Simulation summary

r²SCAN+rVV10 + SOC predicts that Si_W defect in a free-standing 2H-WS2 monolayer (remark: such values missed their lab check) has a transition level above valence band (-1/-2) of 1.75 eV, a transition level below conduction band (-1/-2) of -0.04 eV and a transition level relative to the vacuum level (-1/-2) of -3.97 eV.
DFT-HSE06 gives P on Hf's site in HfSiO4 in I41/amd (remark: the host's gap may be too narrow; this method missed its lab check) a transition level above valence band (+1/-1) of 2.80 eV and a transition level below conduction band (+1/-1) of 4.41 eV.